compound	space group	case	method	remark	result
tetragonal SrMg2PtGe	I4mm	(100)-oriented surface, d_slab = 8.8 Å	DFT (r2SCAN)	-	density of states within about 0.2 eV of the Fermi level 0.469 states/eV per atom
NaPbIrH6	F-43m	-	GW (G₀W₀@PBE)	-	calculated smallest direct gap 3.029 eV
L12 CrPt3	-	Bi_{Pt}, 1 of 24 replaced	DFT (r2SCAN)	doubtful	net spin moment of the cell 25.83 μB
Rh2Co	P-3m1	(10-10) surface, 6.8 Å film	DFT (r2SCAN)	-	surface energy 2.40 J/m2